crystal  symmetry  system  functional  remark  γ (relative to bulk and molecular H2) [J/m^2]
trigonal Si2GeSn  P3m1  (11-20) surface, 8.2 Å film, hydrogen-capped  r²SCAN  doubtful: it includes the strain energy of another functional's geometry  0.192